Calculated properties

Crystal & Symmetry & System & Method & Density of states within about 0.2 eV of the Fermi level [states/eV per atom] \\
\hline
NbMo2(100) slab & Fmmm, orthorhombic & t_film = 6.3 Å & PBEsol & 1.355 \\
IrInBi(110) slab & F-43m, cubic & t_film = 6.8 Å & r²SCAN & 0.641 \\